Calculated properties

At the r2SCAN level, Ta3As (space group C2/c) shows a density of 15 g/cm³.